Calculated properties

According to r2SCAN with HSE06 band edges, In5Bi3S12 (C2/m) has a p-type pinning level above the valence band edge of 0.97 eV and a depth of the n-type pinning level below E_C of 0.38 eV.
According to r²SCAN, a dilute O solute on B's site in YB4 (P4/mbm) has an E_sol at the solubility limit of 4.82 eV and a relaxation volume ΔV_rel of 4.1 Å³ per solute atom.
At the r2SCAN+rVV10 with HSE06 band edges level, antisite Sb on the In sublattice in InSbS3 (Pnma) (in the growth that favours it most) (remark: further charges may be stable) shows a formation energy ΔE_f with the Fermi level at the center of the bandgap of 0.25 eV.
At the r2SCAN+U level, the BiCr3B4O12 (11-23) surface (R32) (top layer 2 O, then a half-occupied layer of O, B (out of BO) and 2 Cr, from the bulk band edges) shows an electron affinity of 3.15 eV.
At the r2SCAN with HSE06 band edges level, interstitial O in Li8PbO6 (R-3) shows a 0–0 transition energy for hole capture starting from charge state -2 of 2.83 eV, a lattice reorganization energy λ (h⁺ capture, initial q = -2) of 1.15 eV, a mean phonon energy ħω for hole capture at q = -2 of 51 meV, a lower bound on the HR factor for hole capture at charge -2 of 22.7, a classical energy barrier for hole capture by multiphonon emission at charge -2 of 0.62 eV and a luminescence band maximum for radiative capture of a hole by the defect with charge -2 of 1.68 eV.
According to r2SCAN with HSE06 band edges, interstitial Sc in NbScO4 (Pnc2) (remark: further charges may be stable) has a 0–0 transition energy for hole capture starting from charge state +2 of 3.81 eV, a lattice reorganization energy λ (h⁺ capture, initial q = +2) of 0.40 eV, a mean phonon energy ħω for hole capture at q = +2 of 85 meV, a lower bound on the HR factor for hole capture at charge +2 of 4.7, a classical energy barrier for hole capture by multiphonon emission at charge +2 of 7.20 eV and a luminescence band maximum for radiative capture of a hole by the defect with charge +2 of 3.41 eV.
At the DD-RSH-CAM level, a vacant S site in CuLaOS (P4/nmm) shows a (2-/-) defect level above the top of the valence band of 3.13 eV and a (2-/-) defect level below the bottom of the conduction band of 0.41 eV.
According to r²SCAN, the Au2BaO4 (001) surface (I4_1/a) (top layer a half-occupied layer of O, then Ba, from the bulk band edges) has an electron affinity of 3.63 eV.